compound  symmetry  case  method  remark  result
Al2CuAg2  #160  neutral Ag-on-Cu antisite defect, 35-atom cell  DFT-r2SCAN  -  density of states within about 0.4 eV of the Fermi energy 0.276 states/eV per atom
Ti2Hf3S10  -  Cl substitutional on S (site 3 of 5) in a sheet, 1 in 20  vdW-DF  -  work function Φ 5.49 eV
Cr2La2CSi2(100) slab  #139  9.9 Å film  DFT-r2SCAN  doubtful  maximum local spin moment 2.095 μ_B
In3RhIr2Mg3  #189  neutral In vacancy, 27-atom cell, from the pure elements  PET-OMat-S (machine-learned potential)  -  E_f 1.64 eV
Ag2MnGeTe4  I-42m  neutral Te-on-Mn antisite, 32-atom cell, from the pure elements  SOGGA  doubtful: it includes the strain energy of another functional's geometry  E_f 1.11 eV
Hf2Se3  P21/m  (010) surface, 11.0 Å film  DFT-HSE06  -  calculated energy band gap 0.26 eV
BaCu2P2  P4/nmm  neutral P vacancy (4-fold site), 30-atom cell, from the pure elements  r²SCAN+SOC  doubtful: it includes the strain energy of another functional's geometry  E_f 0.33 eV
A15 IrCr3  -  Ta substitutional on Cr, 1 in 24  DFT-HSE06  -  substitution energy E_sub -1.71 eV
Bi2RuLiO6  #14  Sn substitutional on Bi, 1 in 8  DFT-HSE06  not the ground state  unit cell dimension a 5.429 Å; unit-cell parameter b 5.822 Å; unit-cell edge length c 9.487 Å; average bond length at the dopant site (8 nearest neighbors) 2.347 Å; per-atom volume change ΔV/V_0 -0.016 %
PtSn2S4Se2  #8  sheet, 1 layer  rVV10  -  hole conductivity effective mass (directional harmonic mean) 0.411 m_0
Ta2Nb4Si5  C2/c  -  r²SCAN+SOC  -  density of states within about 0.4 eV of the Fermi energy 0.468 states/eV per atom
CaBa8  #139  -  PET-MAD-S 1.6 (machine-learned potential)  -  shear modulus (VRH average) 4.42 GPa; modulus of elasticity (Hill average) 11.11 GPa; elastic stiffness constant C11 17.65 GPa; elastic stiffness constant C12 -1.15 GPa; elastic stiffness constant C13 6.35 GPa; elastic stiffness constant C33 9.73 GPa